Calculated properties

We ran optB88-vdW on La3Rh2ZnGa2 (Imm2) (remark: doubtful: it includes the strain energy of another functional's geometry) and found that its relative energy E_rel (reference: Amm2 ordering) is -0.718 meV/atom.
When Ti4Ir2Si3Ge (Imma) is calculated with DFT-HSE06 (remark: doubtful: it includes the strain energy of another functional's geometry), the relative energy E_rel (reference: Amm2 ordering) is 3.821 meV/atom.